DFT results

| formula | space group | method | magnetization M [μB/atom] |
|---|---|---|---|
| CsNaN4 | I41/amd | r²SCAN | 0.3 |
| YTi2Ga4 | I4/mmm, No. 139 | r²SCAN | 0.0 |
| RbCeAuTe3 | Cmcm, No. 63 | r2SCAN+rVV10 | 0.0 |
| V2CrGe6 | C222 | r²SCAN | 0.2 |
| CrNi9Si2 | P4/mmm, No. 123 | r²SCAN | 0.2 |
| TlPuO3 | Fd-3m, No. 227 | r²SCAN | 0.6 |
| K3Cu2ZnF9 | C2 | r2SCAN+U | 0.0 |
| Rb4Mn3F10 | I4/mmm, No. 139 | r2SCAN+U | 0.0 |
| ZrCrCo | Amm2, No. 38 | r²SCAN | 0.8 |
| Rh2Pt8Sb | C2/m, No. 12 | r²SCAN | 0.3 |
| CsCuAlF6 | Imma, No. 74 | r²SCAN | 0.0 |
| MnPd3Zn4 | P4/mmm, No. 123 | r²SCAN | 0.0 |